Calculated properties

| Compound | Space group | Case | Functional | Computed band gap [eV] | experimental value |
|---|---|---|---|---|---|
| Mo2NiPt | P2/m | 4 + 4 superlattice | HSE06 | 0.00 | - |
| CuAl5 | P4/mmm, no. 123 | - | HSE06 | 0.00 | - |
| α-Ta2C | - | - | HSE06 | 0.00 | band gap 0 eV (a metal, no gap) |
| Ni2AsSe2 | - | nanosheet, parallel-stacked bilayer, Se on top of Se | HSE06+D3(BJ) | 0.00 | - |
| GeHfO3 | R3m, no. 160 | - | HSE06 | 4.76 | - |
| ZrTiMn2Co2 | P-4m2, no. 115 | (2,2) superlattice | WC | 0.00 | - |
| TaRuSi | P-6m2 | - | LDA | 0.00 | TaRuSi (oI36, Ima2): band gap 0 eV (a metal, no gap) |
| BaSrAu3Al4As | P-4m2, no. 115 | (2,2) superlattice | HSE06 | 0.00 | - |